According to CHGNet 0.3.0 (machine-learned potential), W2MoO9 [P-3m1] has a compression modulus of 190 GPa.
At the MACE-MPA-0+D3(BJ) (machine-learned potential) level, Zn2GeHfO6 [R3, no. 146] (remark: without LO-TO splitting) shows a highest-frequency Γ mode without LO–TO splitting of 657 cm⁻¹.
According to DFT-PBEsol, B2NP [R-3m] has a mean atomic volume of 7.6 A^3/atom.
At the DFT-PBE level, a free-standing 2D crystal of PbSe (lead monoselenide) (remark: without LO-TO splitting) shows a highest-frequency Γ mode without LO–TO splitting of 168 cm⁻¹.
According to DFT-HSE06, Be4La2YScO10 [P1, no. 1] (-3% uniaxial strain along [001]) has a calculated smallest direct gap of 6.107 eV.
According to PET-OMat-S (machine-learned potential), a sheet of CoBr2 (+1.6% uniaxial strain along a shortest lattice vector) has a strain energy Es of 1.037 meV per atom and a σ2D (uniaxial, tensile positive) of 0.497 N/m.
At the PBE+D3(BJ) level, W2SSe3 [P3m1, no. 156] (+1.5% biaxial strain in the (0001) plane) (remark: without LO-TO splitting) shows a highest-frequency Γ mode without LO–TO splitting of 406 cm⁻¹.
At the PET-OMat-S (machine-learned potential) level, WMo3 [P2/m, no. 10] (+4.5% uniaxial strain along [100], other dimensions held) shows a strain energy Es of 35.19 meV per atom and a uniaxial stress σ (positive in tension) of 14.82 GPa.
At the optB88-vdW level, trigonal elemental selenium (-1.6% biaxial strain in the (0001) plane) shows a strain energy Es of 1.399 meV per atom and a mean biaxial stress (tension positive) of -0.489 GPa.
According to PBE+U, Sr2Sc2FeO6 [P1, no. 1] has an E_form of -3.00 eV atom⁻¹.
At the PBEsol0 level, CsGeBrI2 [Cm, no. 8] shows a calculated band-gap energy of 1.91 eV.
At the DFT-r2SCAN level, GaScN2 [P3m1, no. 156] shows a mean atomic volume of 13.0 A^3/atom.
At the r²SCAN+rVV10 level, Sn2SeTe [Pmn21, no. 31] shows a mean atomic volume of 29.9 A^3/atom.
According to DFT-PBEsol, a free-standing 2D crystal of H2ZnO2 (+1% biaxial strain in its plane) has an EA of 1.55 eV.
According to DFT-r2SCAN, VCoNiSi3 [R3m] (+3.6% uniaxial strain along [0001]) has a density of states within about 0.4 eV of the Fermi energy of 0.469 states/eV per atom, a strain energy Es of 14.18 meV per atom and a uniaxial stress σ (positive in tension) of 9.454 GPa.
According to WC, Mg3CdF8 [C2/m] has an E_form of -3.26 eV atom⁻¹.